Crystal & Symmetry & Functional & Remark & Result \\
\hline
Co$_3$Rh & P6$_3$/mmc & DFT (r2SCAN) & - & maximum magnetic moment on an individual atom 2.03 Bohr magnetons; saturation magnetic polarisation J$_s$ 1.61 T; spin polarization ratio at the Fermi energy (absolute value) 63 %; FM stabilisation energy against the most favourable competing order 75 meV per magnetic atom \\
RbCo$_2$GeO$_6$ & P312 & r²SCAN+rVV10 & the magnetic order is undecided & maximum magnetic moment on an individual atom 0.88 Bohr magnetons; saturation magnetic polarisation J$_s$ 0.00 T; FM stabilisation energy against the most favourable competing order 0.0 meV per magnetic atom \\
Y$_3$In & Pm$\bar{3}$m & DFT (r2SCAN) & - & maximum magnetic moment on an individual atom 0.41 Bohr magnetons; saturation magnetic polarisation J$_s$ 0.18 T; spin polarization ratio at the Fermi energy (absolute value) 56 %; FM stabilisation energy against the most favourable competing order 12 meV per magnetic atom \\
GdCrBeB6 & Imm2 & DFT (PBE) & - & maximum magnetic moment on an individual atom 6.87 Bohr magnetons; saturation magnetic polarisation J$_s$ 0.95 T; spin polarization ratio at the Fermi energy (absolute value) 1 %; FM stabilisation energy against the most favourable competing order 3 meV per magnetic atom \\